excess chlorine atom in a-TiN, in one cell, at the most stable site, with nearby atoms Ti 2.37, Ti 2.46, Ti 2.53, Ti 2.61, N 2.67, Ti 2.77 Å away, without zero-point energy; PBEsol on rescaled r²SCAN geometries (remark: not checked against measurements; the glass itself settled at a site, which makes this unsure; a most stable site has a host atom moved to another place, and a lower one may have been missed; a learned potential made the glass); energy change per atom on dissolving from Cl<sub>2</sub> gas into the most stable site: -1.60 eV
excess fluorine atom in a-Ru<sub>50</sub>Ta<sub>50</sub>, 1 cell, minimum-energy site, neighbor distances d(Ta) = 2.09, 2.14, 2.19 Å, excl. ZPE; DFT (r2SCAN) (remark: not checked against measurements; a learned potential made the glass); energy change per atom on dissolving from F<sub>2</sub> gas into the most stable site: -2.02 eV
excess oxygen atom in a-Ta<sub>36</sub>Si<sub>14</sub>N<sub>50</sub>, in one cell, at the most stable site, with nearby atoms Si 1.66, Ta 2.09, Ta 2.40 Å away, without zero-point energy; RPBE on rescaled r²SCAN geometries (remark: not checked against measurements; a most stable site has a host atom moved to another place, and a lower one may have been missed; a learned potential made the glass); absorption energy per atom at the most stable site relative to triplet-state O<sub>2</sub> gas: -3.60 eV
an extra B atom in amorphous Ta36Si14N50, in one cell, at the most stable site, with nearby atoms Ta 2.15, Ta 2.16, Ta 2.17, Ta 2.17, Ta 2.21, Ta 2.22 Å away, without zero-point energy; RPBE on rescaled r²SCAN geometries (remark: not checked against measurements; the glass itself settled at a site, which makes this unsure; a most stable site has a host atom moved to another place, and a lower one may have been missed; a learned potential made the glass); solution energy per solute atom at the energetically preferred site, with respect to α-rhombohedral boron: -0.64 eV
an extra Ar atom in amorphous Ru50Ta50, in one cell, at the most stable site, with nearby atoms Ta 2.47, Ta 2.49, Ru 2.60, Ta 2.70, Ta 3.08 Å away, without zero-point energy; DFT (r2SCAN) (remark: not checked against measurements; a learned potential made the glass); E<sub>s</sub> at the lowest-energy site per atom, relative to gas-phase Ar: 6.33 eV